DFT results

- monoclinic Ti$_{2}$WAl$_{2}$ (space group C2/m), -1.2% equibiaxial strain in (001): rSCAN D(E) averaged from about 0.2 eV below to about 0.2 eV above E$_{F}$ 0.622 states/eV per atom
- rhombohedral PtZr$_{3}$S$_{6}$Se$_{2}$ (space group R$\bar{3}$m): vdW-DF2 (remark: without LO-TO splitting) top zone-centre optical mode 288 cm⁻¹
- trigonal CdSb$_{4}$Te$_{7}$ (space group P$\bar{3}$m1), same cell size and shape as MgSb$_{4}$Te$_{7}$: r2SCAN+rVV10 computed smallest direct gap 0.353 eV
- AuSi2 (space group Pbca), +3% shear strain between [100] and [001]: DFT-PBEsol computed band gap 0.00 eV